## 4H-SiC (space group P63mc), Ge on Si's site, 4H polytype, hexagonal (h) Si site, neutral, 1e20 defects/cm³
r2SCAN + T-matrix and Boltzmann transport results
remark: this method missed its lab check
mean phonon-defect scattering rate τ⁻¹ at 2 THz from the force-constant perturbation VK alone: 0.0018 ns⁻¹
mean phonon-defect scattering rate τ⁻¹ at 3 THz from the force-constant perturbation VK alone: 0.011 ns⁻¹
mean phonon-defect scattering rate τ⁻¹ at 4 THz from the force-constant perturbation VK alone: 0.047 ns⁻¹
mean phonon-defect scattering rate τ⁻¹ at 6 THz from the force-constant perturbation VK alone: 0.47 ns⁻¹
mean phonon-defect scattering rate τ⁻¹ at 8 THz from the force-constant perturbation VK alone: 4.4 ns⁻¹
mean phonon-defect scattering rate τ⁻¹ at 12 THz from the force-constant perturbation VK alone: 5.9 ns⁻¹